Simulation summary

1. GeTaS3 in P21/m: HSE06 computed band gap 0.00 eV
2. SrVF₄ in Cmc2₁: r²SCAN+U computed least direct gap 2.18 eV